Calculated properties

According to hybrid DFT (HSE06), ordered PbSnSe0.25S1.25Te0.5 [Fmm2, orthorhombic] (remark: doubtful: it includes the strain energy of another functional's geometry) has an excess enthalpy over a mechanical mixture of Pmm2 Pb2Sn2S3Te and Pmm2 Pb2Sn2Se3Te of 6.326 meV per atom.